Computed values

According to r²SCAN+rVV10, Nb substitution at Mo paired with a neighbouring H adatom, free-standing 2D 2H-MoS2 has a stable defect charge q (EF = midgap) of 0.00 e. At the rev-vdW-DF2 level, interstitial Mo inside the layer in free-standing monolayer 2H-WSe2 shows a stable defect charge q (EF = midgap) of 0.00 e. At the r²SCAN+rVV10 level, a lateral S divacancy within one S sublayer of unsupported monolayer 2H-WS2 shows a stable defect charge q (EF = midgap) of 0.00 e.